Computed values

GGA-PBEsol run on ScTaCo2Bi2 intermetallic [No. 31], (100) facet, 8.6 Å film finished: electron affinity = 4.0 eV
HISS run on CaMgS2 [Cmcm], (001) surface, 13.7 Å film finished: electron affinity = 1.5 eV